| formula | symmetry | case | method | remark | result |
|---|---|---|---|---|---|
| tetragonal TiWRuAl2 | No. 107 | +2% uniaxial deformation along [100] | LAK | - | density of states within about 0.2 eV of the Fermi level 0.655 states/eV per atom |
| tetragonal VFe2Co | No. 123 | -0.75% uniaxial deformation along [100] | rev-vdW-DF2 | doubtful | density of states within about 0.2 eV of the Fermi level 1.034 states/eV per atom; mean Fermi velocity 2.167 10⁵ m/s; spin polarisation near the Fermi level -67.42 %; largest spin moment on one atom 1.698 μB |
| ZrTi2MoN4 | R3m | +2.25% shear strain between [0001] and [1-100] | PW91 | - | density of states within about 0.2 eV of the Fermi level 0.464 states/eV per atom |
| monoclinic HfZrSi3 | No. 9 | - | PBEsol | - | density of states within about 0.2 eV of the Fermi level 0.475 states/eV per atom |